First-principles data

hexagonal Co3N, -0.75% axial strain in the [0001] direction by PBEsol => volume 9 Å³ per atom
triclinic AsIn3Te4Zn [P1] by HISS => volume 32 Å³ per atom
orthorhombic AlGaSc [Cmcm] by PET-OMat-S (machine-learned potential) => volume 18 Å³ per atom
orthorhombic AgMg3Zn2 [Amm2] by rVV10 => volume 18 Å³ per atom
trigonal ordered Ga0.625Al0.375P [P3m1] by GFN1-xTB (tight binding) => volume 22 Å³ per atom
tetragonal FeIr2Mo [I-4m2] by PBEsol => volume 13 Å³ per atom
tetragonal CoTi5 [P4/mmm] by PBEsol => volume 15 Å³ per atom
tetragonal F2K [I4/mmm] by PET-OMat-S (machine-learned potential) => volume 18 Å³ per atom
tetragonal GaHf2Sb3 [P-4m2], 3 GPa by vdW-DF3-opt2 => volume 21 Å³ per atom
monoclinic BaBi2O3S3 [Cm] by SevenNet-0 (machine-learned potential) => volume 23 Å³ per atom
tetragonal In2PtRh [P4/mmm] by r2SCAN => volume 17 Å³ per atom
monoclinic GePdS4 [P2/m], 4 GPa by LDA => volume 17 Å³ per atom